Calculations on MgAlSiN<sub>3</sub> (Cc) with DFT (PBE) yield a volumetric mass density of 3.12 g/cm³, an energy above the convex hull of competing phases of 1 meV atom⁻¹ and an atomization energy per atom of 5.44 eV per atom.
Calculations on HfTaC2 (R-3m) with DFT (PBEsol) yield a volume of 12 Å³/atom.
With r2SCAN meta-GGA, we obtain for LiVO2 (Fd-3m) a volumetric mass density of 4.29 g/cm³, an energy above the convex hull of competing phases of 38 meV atom⁻¹ and an atomization energy per atom of 5.53 eV per atom. Experiment gives it a density of 4.23 g/cm³ (high-pressure form, cubic, single crystal).
Calculations on Co<sub>6</sub>Ga<sub>2</sub>Se<sub>7</sub>S<sub>2</sub> (F222) with r2SCAN meta-GGA yield a calculated smallest valence-to-conduction band separation at the same k-point of 0.92 eV.
Calculations on Li<sub>3</sub>AuS<sub>2</sub> (Ibam) with HSE06 hybrid DFT yield a calculated energy gap of 2.8 eV.
Calculations on EuO<sub>3</sub>H<sub>5</sub>Cl (Pmn2<sub>1</sub>) with the learned potential PET-OMATPES, at its own relaxed structure and not DFT's yield a MLIP-relaxed volume of 11.24 Å³/atom, a ML-potential formation energy at its own relaxed geometry of -1.477 eV per atom and an energy above hull after MLIP-only relaxation of 59 meV atom⁻¹.
With r2SCAN+rVV10, we obtain for cesium tetrafluoromanganate(II) (Cs<sub>2</sub>MnF<sub>4</sub>) (I4/mmm) a volumetric mass density of 4.90 g/cm³, an energy above the convex hull of competing phases of -13 meV atom⁻¹ and an atomization energy per atom of 4.25 eV per atom.
With DFT (PBE), we obtain for Mg<sub>7</sub>Bi (P-6m2) a volume of 24 Å³/atom.
With G0W0@r2SCAN, we obtain for rubidium metatitanate (Rb<sub>2</sub>TiO<sub>3</sub>) (Cmcm) a calculated smallest vertical QP gap minus fundamental QP gap (G₀W₀ without e–h interaction) of 0.00 eV.
Calculations on CsNbCl<sub>3</sub> (P6<sub>3</sub>/mmc) with r2SCAN+rVV10 yield a net magnetization of 0.0 Bohr magnetons per atom.
Calculations on EuPt<sub>2</sub>Al<sub>2</sub> (P4/nmm) with r2SCAN meta-GGA yield a heat of formation of -1.1 eV per atom.
With r2SCAN meta-GGA, we obtain for Li<sub>2</sub>MgSn (F-43m) a compression modulus of 39 GPa.
With r2SCAN+U+rVV10, we obtain for Mg3NiO4 (Pm-3m) a net magnetization of 0.0 Bohr magnetons per atom.
With DFT (PBE), we obtain for MnP-type zirconium monotelluride a net magnetization of 0.0 Bohr magnetons per atom.
Calculations on GdHfTa<sub>3</sub>C<sub>5</sub> (R3m) with r2SCAN meta-GGA yield a volumetric mass density of 12.76 g/cm³, an energy above the convex hull of competing phases of -9 meV atom⁻¹, an atomization energy per atom of 7.97 eV per atom and a density of states at the Fermi energy of 0.21 per eV per atom.
With HSE06 hybrid DFT, we obtain for Ba3SrTa2O9 (P-3m1) a calculated smallest valence-to-conduction band separation at the same k-point of 5.12 eV, a volumetric mass density of 7.16 g/cm³ and an energy above the convex hull of competing phases of 14 meV atom⁻¹.
With r2SCAN+D4, we obtain for niobium triiodide (NbI<sub>3</sub>) (C2/m) (remark: the magnetic order is undecided) a largest atomic magnetic moment of 0.69 μ_B, a spontaneous magnetization of 0.08 T, an absolute spin polarisation at the Fermi level of 100 % and an energy advantage of parallel spin alignment over the best alternative arrangement of 1.4 meV per magnetic atom.
With DFT (PBEsol), we obtain for La<sub>3</sub>AlO (Pm-3m) a heat of formation of -1.4 eV per atom.
Calculations on Lu2InF7 (Cmmm) with HSE06 hybrid DFT yield a heat of formation of -3.7 eV per atom.
Calculations on Rb<sub>3</sub>Ni<sub>6</sub>S<sub>8</sub> (Amm2) with r2SCAN+rVV10 (remark: the magnetic order is undecided) yield a largest atomic magnetic moment of 0.13 μ_B, a spontaneous magnetization of 0.03 T, an absolute spin polarisation at the Fermi level of 74 % and an energy advantage of parallel spin alignment over the best alternative arrangement of 0.0 meV per magnetic atom.
With r2SCAN meta-GGA, we obtain for KLaPt<sub>2</sub>S<sub>6</sub> (C2/m) a volume of 27 Å³/atom.
Calculations on Rb4CuAlTe4 (I222) with r2SCAN+rVV10 yield a heat of formation of -1.0 eV per atom.
Calculations on V<sub>6</sub>Sn<sub>2</sub>N (P-3m1) with the learned potential PET-OMATPES, at its own relaxed structure and not DFT's yield a mean atomic volume of the MLFF-optimized structure of 14.01 Å³/atom, an E<sub>f</sub> (MLIP energies, MLIP-relaxed geometries) of -0.420 eV per atom and a MLIP energy above competing phases (MLIP-relaxed structures) of -13 meV atom⁻¹.
With DFT (PBE), we obtain for cesium metavanadate (CsVO<sub>3</sub>) (Pbcm) a volumetric mass density of 3.36 g/cm³, an energy above the convex hull of competing phases of -41 meV atom⁻¹ and an atomization energy per atom of 5.48 eV per atom.
Calculations on Heusler Co<sub>2</sub>NbAl with r2SCAN meta-GGA yield a heat of formation of -0.5 eV per atom.
Calculations on lutetium oxyfluoride (LuOF) (Pca2<sub>1</sub>) with HSE06 hybrid DFT yield a heat of formation of -4.0 eV per atom.
Calculations on Mg<sub>2</sub>NiSi (P6<sub>3</sub>/mmc) with DFT (PBE) yield a volumetric mass density of 3.52 g/cm³, an atomization energy per atom of 3.37 eV per atom and a density of states at the Fermi energy of 0.39 per eV per atom.
With r2SCAN meta-GGA, we obtain for BeMn<sub>2</sub>S<sub>4</sub> (Fd-3m) a volume of 17 Å³/atom.
Calculations on MnCuGe (F-43m) (double counting: fixed, kelvin: 600) with PBEsol+DMFT at 600 K with a fixed double counting yield a magnetic-ion contribution to the states at the poorer edge of the DMFT gap (0 if there is no gap or a wide band sets it) of 0.0 %.
With r2SCAN+rVV10, we obtain for Li<sub>2</sub>ReCl<sub>6</sub> (C2/m) a largest atomic magnetic moment of 1.60 μ_B, a spontaneous magnetization of 0.00 T and an energy advantage of parallel spin alignment over the best alternative arrangement of -14 meV per magnetic atom.
Calculations on Tl<sub>2</sub>ScTa<sub>3</sub>O<sub>10</sub> (Cm) with r2SCAN meta-GGA yield a net magnetization of 0.0 Bohr magnetons per atom.
Calculations on KLiSe (P4/nmm) with DFT (PBE) yield a net magnetization of 0.0 Bohr magnetons per atom.